PBEsol ΔSCF on HSE06 geometries predicts that an O atom (bonded to 1 H at 0.99 Å, 1 Zn at 2.05 Å and 1 In at 2.15 Å; bonded to the added H; 3.4 Å into the amorphous InGaZn4O7 from the interface) at an O vacancy with added NH (charge +6; 1.6 Å into the amorphous InGaZn4O7 from the interface) in a stack of amorphous InGaZn<sub>4</sub>O<sub>7</sub> with an amorphous HfO<sub>2</sub> overlayer (remark: atoms' shifts narrowly missed their lab check; one small model of the interface; includes a wider rearrangement of the stack; an unsure alignment; atoms move off their sites; the passivant doesn't stay bonded at the defect) has a core-level O 1s binding-energy shift (relative to the mean line inside the amorphous InGaZn4O7 without the defect) of 0.94 eV, an initial-state part of the O 1s shift (relative to the mean line inside the amorphous InGaZn4O7 without the defect) of 0.44 eV and a final-state (screening) part of the O 1s shift (relative to the mean line inside the amorphous InGaZn4O7 without the defect) of 0.50 eV. HSE06 (partly with r2SCAN force constants) + T-matrix and Boltzmann transport gives a Cr atom occupying a Ga lattice site (CrGa) in alpha-Ga<sub>2</sub>O<sub>3</sub> (R-3c, rhombohedral) (neutral defect with 3 unpaired electrons, concentration 1 × 10²⁰ cm⁻³) (remark: the same calculation in r2SCAN missed its lab check; leaves out scattering by the defect's spin or reorientation) a mean phonon-defect scattering rate from the mass change alone (1.5 THz) of 0.016 ns⁻¹, a mean phonon-defect scattering rate from the mass change alone (2 THz) of 0.056 ns⁻¹, a mean phonon-defect scattering rate from the mass change alone (3 THz) of 0.38 ns⁻¹, a mean phonon-defect scattering rate from the mass change alone (4 THz) of 2.3 ns⁻¹, a mean phonon-defect scattering rate from the mass change alone (6 THz) of 7.0 ns⁻¹ and a mean phonon-defect scattering rate from the mass change alone (8 THz) of 9.8 ns⁻¹. PBEsol on HSE06 geometries predicts that a Co atom occupying a Ga lattice site (CoGa) in GaN (charge +1, spin 5/2, about C3v symmetry, nucleus: Ga with 4 N at 1.94 to 1.95 Å, 4.51 Å from the atom with the most spin, mean of 3 alike) has a quadrupole coupling eQVzz/h of ⁶⁹Ga of -2.07 MHz and a net spin on the atom (in its Voronoi cell) of 0.000 electrons. PBEsol at r2SCAN's lattice gives a C–N defect pair (CO–NO) in baddeleyite (ZrO<sub>2</sub>) (charge +1, at a 3-fold site of O, C1 symmetry, local vibrational mode: the only one, mainly a stretch of N-C) (remark: its lab check passed, but had no case like this) a harmonic wavenumber of 1498 cm-1. DFT-r2SCAN predicts that orthorhombic TiSi<sub>2</sub> (Cmcm, orthorhombic) (C49, axes ordered a < c < b, [001] uniaxial tension, transverse and shear stresses relaxed) (remark: past the first instability in r2SCAN) has a transverse strain (perpendicular to the load and to [100], at 15% tensile strain) of -2.1 %, a transverse strain (perpendicular to the load and to [100], at 17.5% tensile strain) of -2.3 %, a transverse strain (perpendicular to the load and to [100], at 20% tensile strain) of -2.5 % and a transverse strain (perpendicular to the load and to [100], at 22.5% tensile strain) of -2.6 %. rev-vdW-DF2 predicts that SiH<sub>2</sub>I on the Si-terminated (112) surface of tetragonal WSi<sub>2</sub> bearing 4.8 CH<sub>3</sub> species per nm² (simulation cell of 1.24 nm² in the surface plane) (remark: this method missed its lab check on clean surfaces; the surface itself rearranges; an adsorbed state may be short-lived) has a change in adsorption energy from the clean surface (positive if weaker) of 0.57 eV. LAK on r2SCAN geometries predicts that the 96 O atoms in a-GaZnO (Ga:Zn = 2:1) (quenched structure 7, no defects) (remark: such values missed their lab check; a learned potential made the glass) has a mean size of the quadrupole coupling C_Q of ¹⁷O (over all) of 4.57 MHz, a mean size of the quadrupole coupling C_Q of ¹⁷O (over the 3 bonded to 2 metals) of 4.89 MHz, a mean size of the quadrupole coupling C_Q of ¹⁷O (over the 81 bonded to 3 metals) of 4.78 MHz and a mean size of the quadrupole coupling C_Q of ¹⁷O (over the 12 bonded to 4 metals) of 3.05 MHz. DFT-HSE06 gives a Sr atom occupying a Sb lattice site (SrSb) in stibnite Sb<sub>2</sub>S<sub>3</sub> (Pnma, orthorhombic) (Wyckoff position 4c, coordinated by 6 S at an average distance of 2.84 Å) a distance from the Sr atom to its nearest neighbour, S (charge +1) of 2.92 Å, a displacement of the Sr atom from the lattice site (charge +1) of 0.76 Å, a distance from the Sr atom to its nearest neighbour, S (charge -1) of 2.97 Å and a displacement of the Sr atom from the lattice site (charge -1) of 0.52 Å. DFT-r2SCAN gives θ-CuAl<sub>2</sub> with Cl substituted on Cu sites at the (112)[1-10] symmetric tilt grain boundary (Cu substitutional site, 0.5 Å off the boundary plane, 1 solute/0.83 nm²) (remark: not checked against measurements; the solute relaxes over 1 Å off that site) a segregation energy from its most stable form, off the lattice sites beside an empty Cu site, in bulk CuAl2 (negative if bound) of -1.48 eV. DFT-PBEsol gives an ordered alloy with Si on 1 of 8 Ga sites in GaAs (F-43m) (neutral Ga7SiAs8 cell of symmetry F-43m, in shear on (111) along [11-2], other stresses relaxed) (remark: not checked against measurements; another distortion may set in much earlier; earlier instabilities weren't tested) an ideal shear strength (first peak of the true stress) of 4.09 GPa, an engineering shear strain at the peak stress of 35 % and a change in the ideal shear strength from the pure host's of -18.8 %. optB88-vdW//rev-vdW-DF2 predicts that atomic O adsorbed on Al-terminated γ-TiAl(110) precovered with 17.5 Al per nm² (1.37 nm² cell) (remark: the same calculation in rev-vdW-DF2 missed its lab check on clean surfaces) has a formation energy (against H2O(g) and H2(g)) of -2.05 eV and a change in adsorption energy from the clean surface (positive if weaker) of 0.18 eV. DFT-r2SCAN predicts that a Zn atom (bonded to 5 O; 2.09 Å from the defect) at an O vacancy (charge +2; the missing O was bonded to 1 In and 3 Zn; nearest metals Zn at 2.0 Å, Zn at 2.1 Å, Zn at 2.5 Å, In at 2.8 Å and In at 2.9 Å) in a-InZnO (In:Zn = 1:2) (remark: such values missed their lab check; a learned potential made the glass; includes a lasting rearrangement of the glass) has a quadrupole coupling C_Q of ⁶⁷Zn of 17.3 MHz and a field-gradient asymmetry η of 0.28. rev-vdW-DF2 predicts that HCl adsorbed on Si-terminated PtSi(011) (axes b < a < c) precovered with 7.6 Pt per nm² (1.58 nm² cell) (remark: an adsorbed state may be short-lived; the layer has a lower arrangement that the search missed) has a shortest bond from adsorbate Cl to surface Pt of 2.66 Å and a Cl-H bond length within the adsorbate of 1.38 Å. rev-vdW-DF2 gives an ordered monolayer of the alkene C8H7F9 (Si-H* + R-CH=CH2 → Si-CH2CH2R*, R = 1H,1H,2H,2H-perfluorohexyl) on H-terminated Si(111) (one H per surface Si atom) (remark: not checked against measurements; a small difference, which magnifies errors) a reaction energy per added molecule (on going from 2.23 to 2.61 per nm², negative if favourable) of -1.7 eV and a reaction energy per added molecule (on going from 2.61 to 3.13 per nm², negative if favourable) of -1.8 eV. PBEsol on HSE06 geometries gives Ti on Mg's site next to a vacancy of O in MgO (Fm-3m) (charge +1, spin 1/2, about C2v symmetry, nucleus: O with 5 Mg at 2.11 to 2.12 Å and 1 Ti at 2.13 Å, 2.13 Å from the atom with the most spin) an isotropic ¹⁷O hyperfine coupling a of -0.87 MHz, an axial ¹⁷O hyperfine coupling b (A∥ = a + 2b) of -3.27 MHz and a net spin on the atom (in its Voronoi cell) of 0.027 electrons. PBE0-D3(BJ)//ωB97X-D3(BJ) gives the gas-phase dissociative ionization e⁻ + VCpF → VCp + F⁺ + 2 e⁻ (remark: not checked against measurements) a thermochemical threshold energy at 0 K of 23.94 eV. DFT-PBEsol predicts that the band of the C-C stretch of CH3 bonded to C (the lower in wavenumber of 2 such; one mode per cell) at the reacting site after the step AlMe2(OiPr) → AlMe(OiPr)* + Me* on bare Ru(0001) (1.0 nm² cell) (remark: the product may have lower forms) has a mean length of the stretching bonds of 1.514 Å. r2SCAN+rVV10 gives the reaction O-H* + LaCp3 → O-La(C5H5)2* + CpH (first ligand exchange) on hydroxylated α-Al<sub>2</sub>O<sub>3</sub>(0001) slab carrying 15.3 bridging OH groups per square nanometre (periodic cell with a 1.37 nm² cross section) (remark: this method missed its lab check on barriers) an activation barrier (from the adsorbed state) of 1.39 eV, a transition-state energy (relative to the separated reactants) of -0.08 eV, a reverse barrier (from the adsorbed products) of 1.01 eV and an overall barrier (largest rise from any state to a later one, desorption included) of 1.39 eV. transition-state theory with Eckart tunneling on ωB97M-V//ωB97X-D3(BJ) predicts that the gas-phase protolysis Ru(dmpd)2 + HI → Ru(dmpd)I + Hdmpd (Hdmpd: 2,4-dimethyl-1,3-pentadiene, dmpd: 2,4-dimethylpentadienyl) (remark: this method missed its lab check on rates) has a log10 of the reaction probability per collision (100 °C, high-pressure limit) of -6.1, a log10 of the reaction probability per collision (200 °C, high-pressure limit) of -5.8, a log10 of the reaction probability per collision (300 °C, high-pressure limit) of -5.6 and a log10 of the reaction probability per collision (400 °C, high-pressure limit) of -5.4. DFT-r2SCAN predicts that a N–H defect pair (N<sub>S</sub>–H<sub>i</sub>) in 2H-WS<sub>2</sub> (P6<sub>3</sub>/mmc, hexagonal) (2H polytype, at the measured lattice, charge 0, C3v symmetry, local vibrational mode: the highest of 4, mainly a stretch of N-H) has a harmonic wavenumber of 3465 cm-1, a harmonic wavenumber (D in place of the defect's H) of 2537 cm-1 and a harmonic wavenumber (¹⁵N in place of ¹⁴N at the defect's N) of 3458 cm-1. RPBE on rescaled rev-vdW-DF2 geometries gives Rh(110) with one Rh atom 4.0 Å below the surface replaced by Ir (remark: the same calculation in rev-vdW-DF2 missed its lab check on pure metals) a substitution energy (Ir taken from solid Ir, Rh returned to solid Rh) of -0.06 eV and a segregation energy (from the like site 5.2 Å deep, negative if this site is favored) of -0.01 eV. DD-PBE0 gives H_i defect in amorphous In-Sn oxide, cation ratio In:Sn = 5:1 (N = 155 atoms, sample 3, E<sub>F</sub> − E<sub>CBM</sub> = 0, with respect to ½H<sub>2</sub>) (remark: a learned potential made the glass; not checked against measurements) a formation energy at the most stable site (charge +1) of -1.47 eV and a formation energy at the most stable site (charge -1, counting only the hydride at -1) of 0.75 eV. DD-r2SCAN gives Pd on Ga's site in zinc-blende GaP (F-43m) (net spin 2 μB at charge +1 and 3 μB at charge 0) (remark: the spin is unsure; such values missed their lab check) a vertical emission energy if radiative (electron capture at charge +1) of 2.05 eV, a vertical photoionization energy (electron release from charge 0) of 2.24 eV, a vertical emission energy if radiative (hole capture at charge 0) of 0.11 eV and a vertical photoionization energy (hole release from charge +1) of 0.30 eV. HSE06 on r2SCAN+rVV10 geometries predicts that Mg/Sn co-substituted wurtzite GaN with cation-site fractions of 4.17% Mg and 4.17% Sn (cell and ions relaxed to zero stress, single Ga<sub>44</sub>Mg<sub>2</sub>Sn<sub>2</sub>N<sub>48</sub> SQS cell) (remark: this method missed its lab check) has a calculated band gap (counting any defect levels) of 2.98 eV. r2SCAN+rVV10 gives I on Se's site in 2H-MoSe2 (P63/mmc) a Bader charge of the I atom (defect charge +1) of -0.16 e, a Bader charge of the I atom (defect charge 0) of -0.23 e and a Bader charge of the I atom (defect charge -1) of -0.29 e. LDA on r2SCAN+rVV10 geometries predicts that a shorted capacitor of wurtzite AlN (0001) between Pt(111) electrodes (8 cation planes thick, fcc Pt strained to fit the film, single domain, with 1/3 O added for each outermost cation at its top interface, polarized away from the top interface) (remark: not checked against measurements; an electrode reconstructed; an interface reacted; an electrode reconstructed in the reference capacitor) has a shift of the top interface's electron barrier from the stoichiometric interface's of -0.15 eV. r2SCAN on r2SCAN+rVV10 geometries predicts that 2H-WSe2 (P63/mmc) with V on 4.17% of the W sites (6.7×10²⁰ cm⁻³) (bulk layered crystal, periodic array of neutral dopants, at the undoped r2SCAN+rVV10 lattice, no spin-orbit coupling) (remark: the same calculation in HSE06 missed its lab check) has a calculated change in the band gap (undoped host with as many holes in jellium) of 0.008 eV. RPBE//rev-vdW-DF2 predicts that the decomposition of SiCl<sub>4</sub>* to SiCl<sub>3</sub>* + Cl* over Ni/Si-terminated NiSi(111) in the presence of coadsorbed CH<sub>2</sub>CHCH<sub>2</sub> (1.7 nm⁻²) (simulation cell of 1.16 nm² in the surface plane) (remark: DFT didn't follow the whole path) has an energy of the transition state relative to the gas-phase reactant of 1.11 eV and an energy of the transition state less that on the clean surface, both relative to the gas of 0.06 eV. DFT-r2SCAN gives diffusion of Si within the plane of the Σ3 (112)/[1-10] symmetric tilt GB of FCC Al (remark: this method missed its lab check) an activation energy including any defect formation (along [1-10]) of 0.86 eV, an activation energy including any defect formation (along [11-1]) of 1.14 eV, an activation energy in the easiest direction minus the bulk's of -0.49 eV and an activation energy in the easiest direction minus the bulk's, plus the segregation energy of -0.70 eV. ωB97M-V//r2SCAN+rVV10 predicts that the ligand transfer F* + Zn(C2H5)2 → C2H5* + ZnF(C2H5), which hands C2H5 to a top Al atom (originally bonded to 5 F) on AlF<sub>3</sub> (amorphous) (lateral cell area of 1.39 nm²) (remark: r2SCAN+rVV10 missed its lab check on barriers; a lower path may exist; one site of one small amorphous model; the barrier may be largely the molecule's release from another site; the saddle may be that of another motion) has an activation barrier (from the adsorbed state) of 0.98 eV, a transition-state energy (relative to the separated reactants) of 0.01 eV and a reverse barrier (from the adsorbed products) of 0.04 eV. rev-vdW-DF2 gives the reaction Ru(acac)2(CO)2* → Ru(acac)2(CO)* + CO* on Al-terminated RuAl(100) (acac: acetylacetonate) (remark: this method puts whole depositions too far uphill) a reaction energy (each species adsorbed separately) of -0.55 eV. optB86b-vdW on r2SCAN geometries gives K diffusion via vacancies in tetragonal IrO<sub>2</sub> (P4<sub>2</sub>/mnm, tetragonal) (at an Ir lattice site with a paired Ir vacancy, rich limits bounded by the pure elements or by spontaneously forming vacancies, no competing compounds included) (remark: the same calculation in r2SCAN missed its lab check; a structure wasn't relaxed in its final electronic state; an upper bound; diffusion in real samples may be far faster) an activation energy of diffusion with equilibrium vacancies (Ir-rich) of 6.87 eV and an activation energy of diffusion with equilibrium vacancies (O-rich) of 4.03 eV.